Simulation summary

Task: estimate the r²SCAN result for the (011) surface of Sr2ZnF6 [Cmce] (ending in ZnF2 (out of Zn2F6) over half a plane of Sr, 3 F, half a plane of Sr and Zn2F6, from the bulk band edges).
Answer: ionization potential 6.68 eV

Q: What does HSE06 give for the LiCaMgSiN3 (110) surface [#12] (top layer N, then LiCa, from the bulk band edges)?
A: The ionization potential is 4.17 eV.

Q: What does r2SCAN+U give for the (10-14) surface of CaFe2Sb2(PO4)6 [R-3] (ending in half a plane of O over 2 O and FeSb, from the bulk band edges)?
A: The ionization potential is 8.06 eV.

Task: estimate the HSE06 result for the C14H12CdN8S2 (011) surface [#2] (top layer H (out of HN), then H (out of CH), H, C (out of CS) and H, from the bulk band edges).
Answer: ionization potential 6.31 eV

Q: What does r²SCAN give for the Sr2ZrTiO6 (110) surface [#87] (top layer Sr2O2, then O, from the bulk band edges)?
A: The ionization potential is 4.23 eV.

Task: estimate the HSE06 result for the wurtzite AlP (11-20) surface (top layer AlP, then AlP, from the bulk band edges).
Answer: ionization potential 6.06 eV

Task: estimate the r²SCAN result for the tetragonal ZnP2 (001) surface (top layer Zn, then P, from the bulk band edges).
Answer: ionization potential 5.10 eV

Q: What does HSE06 give for the Ag2Cu(NO3)4 (001) surface [#2] (top layer O (out of NO), then half a plane of O, N (out of NO), O, N (out of NO) and O, from the bulk band edges)?
A: The ionization potential is 8.72 eV.

Q: What does HSE06 give for the (001) surface of Ba(N3)2 [P21/m] (ending in N over N, N and Ba, from the bulk band edges)?
A: The ionization potential is 6.69 eV.

Q: What does HSE06 give for the ordered GaSb0.5P0.5 (101) surface [#122] (top layer Ga, then P, from the bulk band edges)?
A: The ionization potential is 5.47 eV.

Q: What does r²SCAN give for the Lu2Si2O7 (100) surface [#96] (top layer O (out of LuSiO2), then half a plane of O, half a plane of O and LuSiO, from the bulk band edges)?
A: The ionization potential is 8.47 eV.

Task: estimate the HSE06 result for the (110) surface of HfTi2Ni4Sb4 [I-42m] (ending in HfNi2Sb2 over Ni, from the bulk band edges).
Answer: ionization potential 4.83 eV